WC predicts that Cl₆Li₂RbSb [R3̄] (remark: doubtful: it includes the strain energy of another functional's geometry) has a formation enthalpy of -1.54 eV per atom.
v2-sregTM predicts that CdI2-type Te₂Zr (+2% uniaxial strain along [11-20], other dimensions held) has a density of states N(E) averaged over approximately EF ± 0.2 eV of 0.251 states/eV per atom and an average electron speed at the Fermi level of 3.711 10⁵ m/s.
LDA (VWN) gives the Ru-Pd-Ni compound Ru₄Pd₄Ni [I4/mmm] (+3% uniaxial strain along [001]) a density of states N(E) averaged over approximately EF ± 0.2 eV of 1.500 states/eV per atom.
DFT-PBEsol predicts that the Ti-Co-Zn compound Ti₅CoZn₄ [P4/mmm] has a density of states N(E) averaged over approximately EF ± 0.2 eV of 0.682 states/eV per atom, a shear modulus (VRH average) of 28.94 GPa, a Young's modulus E in the Hill approximation of 81.13 GPa, an elastic stiffness c11 of 169.6 GPa, an elastic stiffness c12 of 121.0 GPa and an elastic stiffness c13 of 128.4 GPa.
PET-OMat-S (machine-learned potential) predicts that the niobium zirconium cobalt silicide NbZrCoSi₂ [C2/m] (remark: without LO-TO splitting) has a highest Γ-point phonon frequency of 424 cm⁻¹.
PBEsol+DMFT predicts that the Nb-Mn-Ga compound NbMn₂Ga [Fm3̄m] has a largest long-lived d-shell local moment in the paramagnetic state of 1.755 Bohr magnetons, a largest instantaneous d-shell magnetic moment of 2.612 Bohr magnetons and a quasiparticle mass renormalisation of 3.379.
HISS gives the Zr-Ta-Nb compound Zr₃TaNb₈ [R3m] (on the lattice of Zr3TaCr8) a density of states N(E) averaged over approximately EF ± 0.4 eV of 0.798 states/eV per atom.
PET-OMat-S (machine-learned potential) gives the sodium gallium telluride NaGaTe₂ [P4̄m2] an average volume per atom of 35.5 Å³/atom.
DFT-PBEsol predicts that the magnesium cadmium zinc oxide Mg₂CdZnO₄ [Pm] has a lowest zone-center optical phonon frequency (negative if imaginary) of 72.27 cm⁻¹, a mean high-frequency relative permittivity of 4.062 and an orientationally averaged refractive index in the long-wavelength limit of 2.015.
r2SCAN+D3(BJ) gives Mo4Se5Te3 [P3m1] a formation enthalpy of -0.56 eV per atom.
SevenNet-0+D3(BJ) (machine-learned potential) predicts that Cs3RbSe2 [Ibam] has an average volume per atom of 47.6 Å³/atom.
MACE-MPA-0 (machine-learned potential) gives the gadolinium cobalt telluride Gd₆CoTe₂ [P6̄2m] an average volume per atom of 27.1 Å³/atom.
GFN1-xTB (tight binding) predicts that B₃N₄Sc [Amm2] has a harmonic average of the effective mass of holes over crystal directions of 2.300 m_e.
DFT (r2SCAN) predicts that the strontium palladium hydride SrPdH₆ [R3̄m] has an electron effective mass m* of 0.37 m_e.
DFT-PBEsol predicts that the Fe-Pt-Ga compound FePt₂Ga [I4/mmm] (+2% uniaxial strain along [001]) has a density of states N(E) averaged over approximately EF ± 0.2 eV of 0.780 states/eV per atom, an average electron speed at the Fermi level of 3.130 10⁵ m/s, a spin polarisation in the vicinity of the Fermi level of -66.01 %, a largest single-site spin moment (m_max) of 2.906 Bohr magnetons, a mL (most magnetic element) of 0.029 Bohr magnetons and an elastic strain energy of 2.864 meV atom⁻¹.
DFT (r2SCAN) predicts that B₃CHf₂ [Imm2] has a cell length a of 3.044 Å, a lattice parameter b of 7.163 Å, a length of lattice vector c of 5.262 Å, a ρ of 11.62 g/cm³, an avg. NN distance rNN of 1.980 Å and a shortest B–X distance (X in the first shell) of 1.688 Å.
PBEsol+DMFT predicts that the Pd-Co-Al compound Pd₆CoAl₂ [Fmmm] (+2% biaxial strain in the (001) plane, other dimensions held) has a largest long-lived d-shell local moment in the paramagnetic state of 1.875 Bohr magnetons and a largest instantaneous d-shell magnetic moment of 1.973 Bohr magnetons.
hybrid DFT (HSE06) predicts that HfPdP [P-62m] (on the lattice of HfPdAs) has a density of states N(E) averaged over approximately EF ± 0.2 eV of 0.422 states/eV per atom.
SevenNet-0 (machine-learned potential) gives Ge₂O₆PbSr [Fm3̄m] (-1.5% uniaxial strain along [111]) an average volume per atom of 11.6 Å³/atom.
DFT-PBEsol predicts that the calcium sodium iodide CaNa₂I₄ [C2/m] has a lowest zone-center optical phonon frequency (negative if imaginary) of 19.62 cm⁻¹.
TM gives γ-CMo (+1.8% shear strain between [0001] and [11-20]) a density of states N(E) averaged over approximately EF ± 0.2 eV of 0.208 states/eV per atom, an average electron speed at the Fermi level of 5.593 10⁵ m/s, an elastic strain energy of 2.854 meV atom⁻¹ and a shearing stress (τ) of 4.929 GPa.
DFT (LDA) gives FePTe₄ [C2/m] (remark: doubtful: it includes the strain energy of another functional's geometry) a formation enthalpy of 0.04 eV per atom.
HSE06+D3(BJ) predicts that ordered WSe₀.₅Te₁.₅ [Pm] (+2.25% biaxial strain in the (001) plane) has a calculated band-gap energy of 0.00 eV.
DFT-PBEsol predicts that the nickel cobalt germanide NiCo₆Ge [P6̄m2] has an average volume per atom of 10.7 Å³/atom.
HSE12s gives the Ti-Ru compound Ti₅Ru₃ [P4/mmm] (+2.4% biaxial strain in the (100) plane) a calculated band-gap energy of 0.00 eV.
DFT-PBEsol gives the Lu-Ru-Al compound Lu₃Ru₂Al [P4/mmm] (-3.6% biaxial strain in the (001) plane) a calculated band-gap energy of 0.00 eV.
hybrid DFT (HSE06) predicts that the barium nickel silicide BaNi₂Si [P6₃/mmc] has an average volume per atom of 19.6 Å³/atom.
PBEsol+DMFT predicts that NbIr [P4/mmm] (+2% uniaxial strain along [001]) has a largest long-lived d-shell local moment in the paramagnetic state of 0.112 Bohr magnetons, a largest instantaneous d-shell magnetic moment of 1.713 Bohr magnetons and a quasiparticle mass renormalisation of 1.065.
PET-MAD-S 1.6 (machine-learned potential) predicts that Zn3SeTe2 [Cc] has a lowest zone-center optical phonon frequency (negative if imaginary) of 48.00 cm⁻¹.
SevenNet-l3i5 (machine-learned potential) predicts that the lithium aluminum titanium oxide LiAlTi₂O₆ [Pmm2] (remark: doubtful: it relaxed to a cell whose proportions differ from the given one's by over 8%; without LO-TO splitting) has a highest Γ-point phonon frequency of 926 cm⁻¹.
DFT-PBEsol predicts that Al₅In₂P₃Sb₄ [R3m] has a formation enthalpy of -0.17 eV per atom.
DFT-PBEsol gives the scandium tungsten fluoride ScWF₆ [Fm3̄m] a lowest zone-center optical phonon frequency (negative if imaginary) of 57.20 cm⁻¹.